According to r2SCAN meta-GGA, Zn-doped Rh Σ5 (210)[001] symmetric tilt grain boundary (fcc) (on a Rh site at a distance of 1.8 Å from the grain boundary plane, 1 solute atom per 0.81 nm² of boundary) (remark: this method missed its lab check) has an E_seg relative to a substitutional site in bulk Rh (negative if bound) of -0.09 eV.